First-principles data

CsSeCN in Pnma, (010) surface, ending in CsSeCN over CsSeCN, from the bulk band edges by r²SCAN+rVV10 -> valence band maximum below the vacuum level 5.30 eV
Zn<sub>2</sub>Cd<sub>2</sub>TeSe<sub>3</sub> in #5, (1 1 -1) face, Te-terminated, with CdZn beneath, from the bulk band edges by DFT-HSE06 -> valence band maximum below the vacuum level 6.08 eV
CdBeS2 in Pmc21, (110) surface, ending in CdBeS over S, from the bulk band edges by DFT-HSE06 -> valence band maximum below the vacuum level 6.32 eV
K<sub>3</sub>Os(SO<sub>2</sub>)(CN)<sub>4</sub>·H<sub>2</sub>O in #2, (0 0 1) face, terminated by 2 K, with 2 N beneath, from the bulk band edges by r²SCAN+rVV10 -> valence band maximum below the vacuum level 4.69 eV
MoFeCa<sub>2</sub>O<sub>6</sub> in #14, (0 0 1) face, Ca<sub>2</sub>O<sub>2</sub>-terminated, with 2 O beneath, from the bulk band edges by r²SCAN+U -> valence band maximum below the vacuum level 3.07 eV
HgCu<sub>2</sub>SiSe<sub>3</sub>S in #8, (1 1 0) face, terminated by half a plane of Hg, with Se beneath, from the bulk band edges by DFT-HSE06 -> valence band maximum below the vacuum level 5.23 eV
Sr<sub>2</sub>CuO<sub>5</sub>C in #87, (1 0 1) face, Cu<sub>2</sub>O<sub>2</sub>-terminated, with O beneath, from the bulk band edges by DFT-HSE06 -> valence band maximum below the vacuum level 5.19 eV
MnNiSe<sub>2</sub> in #164, (10-10) face, Se-terminated, with NiMn beneath, from the bulk band edges by DFT-HSE06 -> valence band maximum below the vacuum level 5.87 eV
SnPb<sub>3</sub>Te<sub>4</sub> in #123, (0 0 1) face, PbTe-terminated, with SnTe beneath, from the bulk band edges by DFT-HSE06 -> valence band maximum below the vacuum level 4.08 eV
AlGaSb<sub>2</sub> in #160, (11-20) face, AlGaSb2-terminated, with AlGaSb2 beneath, from the bulk band edges by DFT-HSE06 -> valence band maximum below the vacuum level 5.00 eV
BeHgS<sub>2</sub> in #122, (1 0 1) face, terminated by half a plane of S, with Hg beneath, from the bulk band edges by DFT-r2SCAN -> valence band maximum below the vacuum level 6.59 eV
La3Ga5SnO14 in P321, (10-10) surface, ending in Ga over O, from the bulk band edges by DFT-r2SCAN -> valence band maximum below the vacuum level 7.99 eV
VTi<sub>2</sub>O<sub>4</sub> in #43, (0 1 0) face, terminated by 2 O, with Ti<sub>2</sub>V beneath, from the bulk band edges by r²SCAN+U -> valence band maximum below the vacuum level 3.98 eV
In<sub>2</sub>CuAsTe<sub>2</sub> in #119, (1 1 6) face, Te-terminated, with CuIn<sub>2</sub>As beneath, from the bulk band edges by r²SCAN+rVV10 -> valence band maximum below the vacuum level 4.76 eV
CuSeO<sub>4</sub> in #11, (1 0 -1) face, terminated by half a plane of Cu, with O beneath, from the bulk band edges by DFT-r2SCAN -> valence band maximum below the vacuum level 7.43 eV
C<sub>14</sub>H<sub>8</sub>N<sub>2</sub>O<sub>6</sub>U in #2, (0 1 -2) face, O-terminated, with H beneath, from the bulk band edges by DFT-HSE06 -> valence band maximum below the vacuum level 6.81 eV